* the reaction cyclo[C(CH(CH3)2)CH2CH2CH(CH3)CHCH]* → cyclo[C(CH(CH3)2)CH2CH2C(CH3)CHCH]* + H* on Ru(10-15): optB88-vdW//rev-vdW-DF2 (remark: not checked against measurements) reaction energy (each species adsorbed separately) -0.39 eV